DFT results

According to r²SCAN, a freestanding 0.5-nm-thick (100)-oriented thin film of Nb (niobium metal) (Im-3m) (3 monolayers) (remark: this method missed its lab check on elements' work functions) has a work function of 3.63 eV.
At the B2GP-PLYP-D3(BJ)//ωB97X-D3(BJ) level, electron-impact cracking of OsO2F gas to OsOF⁺ + O + 2e⁻ (remark: not checked against measurements; a ground state's spin is unsure) shows a minimum energy thermochemically required for the reaction at 0 K of 15.77 eV.
According to rev-vdW-DF2, O atom transfer from adsorbed OSiO to the Al-terminated θ-CuAl2(001) surface, leaving SiO* (remark: this method missed its lab check; the surface itself rearranges) has an activation energy (Ea) relative to the adsorbed reactant state of 0.66 eV.
According to HSE06, a vacancy of O next to a vacancy of O in monoclinic ZrO2 (P21/c) (charge -1, spin 1/2, on the O site with 4 Zr at a mean 2.21 Å and the O site with 4 Zr at a mean 2.21 Å, about Ci symmetry, nucleus: Zr with 7 O at 2.03 to 2.29 Å, 3.93 Å from the atom with the most spin, mean of 2 alike) has an integrated spin magnetization in the atom's Voronoi volume of 0.002 electrons and an integrated d spin density inside the atomic PAW sphere of 0.001 electrons.